When Ce(AsO4)Br (C2/m) is calculated with r2SCAN shifted to the HSE06 gap, the refractive index at 589 nm (perpendicular to the ab plane) is 2.38, the refractive index at 589 nm (along b) is 2.24 and the refractive index at 589 nm (along a) is 2.72.
We ran DFT (r2SCAN) on BaBeTh2N4 (Cmcm) and found that its electron effective mass is 0.54 electron masses.
When Ac2MgFeO6 (C2/m) is calculated with r2SCAN+U, the mean Bader charge (Mg) is 1.75 e, the mean Bader charge (Fe) is 1.95 e, the mean Bader charge (Ac) is 2.28 e and the mean Bader charge (O) is -1.38 e.
When Y6ScS8 (Fm-3m) is calculated with DFT (r2SCAN), the nearest neighbours (Sc–S) is 2.66 Å and the nearest neighbours (Y–S) is 2.74 Å.
We ran DFT (r2SCAN) on CuGa (C2/m) and found that its field gradient Vzz (Cu) is -2.23 ×10²¹ V/m², its field gradient's asymmetry (Cu) is 0.82, its quadrupole coupling size (Cu) is 11.9 MHz, its highest NQR line (Cu) is 6.56 MHz, its field gradient Vzz (Ga) is 5.43 ×10²¹ V/m² and its field gradient's asymmetry (Ga) is 0.49.
When PdIrTe4 (P2/m) is calculated with r2SCAN+rVV10, the states at the Fermi level is 0.33 per eV per atom.
When NbNiIn (F-43m) is calculated with hybrid DFT (HSE06), the computed band gap is 0.10 eV.
We ran r2SCAN+rVV10 on TaSb (P4/nmm) and found that its states at the Fermi level is 0.25 per eV per atom.
When Ta4PtSi (P4/mcc) is calculated with DFT (r2SCAN), the volume is 16.8 Å³ per atom.
When Rh2CuSi (Fm-3m) is calculated with DFT (r2SCAN), the plasma frequency is 5.56 eV, the rms Fermi velocity is 6.60 ×10⁵ m/s and the resistivity times mean free path is 11.6 ×10⁻¹⁶ Ω m².
When Zn2Ga (Cmcm) is calculated with DFT (r2SCAN), the colour CIELAB (L*) is 94, the colour CIELAB (a*) is -1, the colour CIELAB (b*) is -3 and the colour CIELAB (C*) is 3.
When HfCoNiCu (Pmmm) is calculated with DFT (r2SCAN), the states at the Fermi level per eV per atom of its element (Hf 5d) is 0.18, the states at the Fermi level per eV per atom of its element (Co 3d) is 0.084, the states at the Fermi level per eV per atom of its element (Ni 3d) is 0.071 and the states at the Fermi level per eV per atom of its element (Cu 3d) is 0.045.